First-principles data

Within r²SCAN, $\mathrm{C_{i}}$-$\mathrm{B_{C}}$ in 4H-SiC (space group #186) (4H, q = -1, Cs symmetry) is found to have a bond length C-B (at the defect) of 1.444 Å and a net spin moment of 0 μB.